With r2SCAN, we obtain for a Zn atom (bonded to 4 O; to 5 O without the defect; 2.54 Å from the defect) at interstitial H (charge +1; as a hydroxyl; nearest metals Zn at 2.3 Å, Ga at 2.4 Å, Zn at 2.5 Å, Ga at 2.6 Å and Zn at 3.1 Å) in amorphous In-Ga-Zn oxide (In:Ga:Zn = 1:1:4) (remark: such values missed their lab check; a learned potential made the glass; includes a lasting rearrangement of the glass) a QCC C_Q for Zn-67 of 19.0 MHz and an asymmetry parameter of the nuclear quadrupole interaction of 0.73.